Simulation summary

According to r²SCAN, an O atom (bonded to 2 Ga and 1 Zn; 2.32 Å from the defect) at an O vacancy holding one H (charge -1; as H on metal; the missing O was bonded to 1 Ga and 3 Zn; nearest metals Zn at 1.7 Å, Ga at 1.7 Å, Zn at 1.8 Å, Zn at 2.1 Å and Zn at 3.7 Å) in amorphous gallium-zinc oxide (1:1 Ga:Zn) (remark: not checked against measurements; a learned potential made the glass; it may ionize in a larger cell; metals trap two of the electrons; without the cell's charged background, about 0.2 eV higher per unit of positive charge; with the core hole its sign may differ) has a ΔE_B(O 1s, initial state) with respect to the pristine-film O average of -0.36 eV and an initial-state O 1s core-level binding energy shift relative to the same atom in the defect-free structure of -0.34 eV.